Simulation summary

Cd3SbI3 (space group Pm) was studied in hybrid DFT (HSE06), where its theoretical band gap equals 1.5 eV.